{"compound": "a-InGaZnO4 obtained at a quenching rate of 270 K ps⁻¹", "system": "In atom (neighbours O at 2.07, 2.10, 2.15 and 2.29 Å; nearest metal Zn at 3.16 Å; 2.15 Å from the defect) with the most spin in its sphere at an O vacancy (charge +1; the missing O was bonded to 2 In and 1 Zn; nearest metals Zn at 1.9 Å, In at 2.2 Å, In at 2.5 Å, Zn at 2.8 Å and Zn at 3.1 Å)", "method": "HSE06 on r2SCAN geometries", "remark": "not checked against measurements; a learned potential made the glass; this method's Ga and In couplings were 30 to 70% too small in two measured radicals; the isotropic part lacks core polarization; this form is never the stable one in HSE06", "isotropic hyperfine parameter a for In-115 [MHz]": 3183, "¹¹⁵In hyperfine interaction along the principal axis of weakest coupling [MHz]": 3107, "principal hyperfine parameter Aii of ¹¹⁵In (second largest in magnitude) [MHz]": 3109, "principal ¹¹⁵In hyperfine coupling constant of greatest magnitude [MHz]": 3335}